At the r²SCAN+U level, SrZnNiF6 (P-31c) (at 300 K) shows a 100 × F_cubic/F_harmonic at classical thermal displacements of 23, a four-phonon percentage of the total scattering rate of heat-carrying phonons of 9 and a wave-like tunneling share of κL in percent of 13.